Computed values

Q: What does LDA give for ordered Na2Mg0.5Cd0.5Cl4 [P2/m] (remark: doubtful: it includes the strain energy of another functional's geometry)?
A: The ΔE_mix vs. Pbam Na2CdCl4 and Pbam Na2MgCl4 is 1.195 meV atom⁻¹.